Computed values

cubic ordered SrTe0.25S0.75 (space group #221)
functional: rSCAN
remark: doubtful: it includes the strain energy of another functional's geometry
enthalpy of mixing ΔH_mix from the Fm-3m end members SrS and SrTe: 88.66 meV/atom